| crystal | space group | method | heat of formation [eV/atom] |
|---|---|---|---|
| CuHgBe5AlTe8 | P-42m | r2SCAN meta-GGA | -0.38 |
| SiNCl | Pca21 | r2SCAN+rVV10 | -1.42 |
| MgCd2TeSe2 | Cmc2_1 | r2SCAN+rVV10 | -0.86 |
| ordered BeTe0.5Se0.5 | Pca2_1 | r2SCAN+rVV10 | -0.67 |
| Ni6ZnGa5 | P-6m2 | r2SCAN meta-GGA | -0.35 |
| Ca2Sb2O5 | P2_1/m | r2SCAN meta-GGA | -2.23 |
| Sc2O2Se | Pnma | r2SCAN meta-GGA | -3.24 |
| ordered ReTe0.75S1.25 | R3m | r2SCAN+rVV10 | -0.47 |
| K8Sc9Zr18O18N18 | Cm | r2SCAN meta-GGA | -2.51 |
| La2Pd6Be | Fm-3m | r2SCAN meta-GGA | -0.82 |
| Ca3SnO3Te | Pmn2_1 | r2SCAN meta-GGA | -2.36 |
| CoNiGe | P63/mmc | r2SCAN meta-GGA | -0.13 |